Computed values

At the PBEsol level, Ga₆AuCa [P4/mmm] shows a heat of formation of -0.34 eV per atom. According to SevenNet-l3i5 (machine-learned potential), AlLaBaO₄ [I4mm] (remark: doubtful: it relaxed to a cell whose proportions differ from the given one's by over 8%) has a heat of formation of -3.05 eV per atom.